Simulation summary

Au2 Ca2 Pb1(100) surface (space group P4/mbm, No. 127), half a plane of Pb termination above Au by DFT (r2SCAN) -> γ_surf 0.81 J/m²
O5 S1 Zn2(001) surface (space group C2/m, No. 12), O termination above S by DFT (r2SCAN) -> γ_surf 0.46 J/m²
Ag1 Ba2 Si3(010) surface (space group Fddd, No. 70), Ag (out of AgSi2) termination above Si, 2 Si (out of AgSi2), 4 Ba, AgSi2, Si, Si, AgSi2 and 4 Ba by DFT (r2SCAN) -> γ_surf 0.88 J/m²
Mg24 Y5(100) surface (space group I-43m, No. 217), 2 Mg termination above 2 Y by DFT (r2SCAN) -> γ_surf 0.97 J/m²
ScCoGa2 (space group Cmcm), (001) surface, ending in Ga over ScCo by DFT (r2SCAN) -> γ_surf 1.67 J/m²
S3 Sb4 Se3(103) surface (space group P21/m, No. 11), Se termination above S (out of SbS2), SbSe, 2 Sb, SbS (out of SbS2) and Se by r²SCAN+rVV10 -> γ_surf 0.26 J/m²
Sc2InSe (space group P63/mmc), (10-11) surface, ending in half a plane of Se over In by DFT (r2SCAN) -> γ_surf 0.85 J/m²
Ag2 O4 P1(111) surface (space group Fddd, No. 70), Ag termination above O by DFT (r2SCAN) -> γ_surf 0.38 J/m²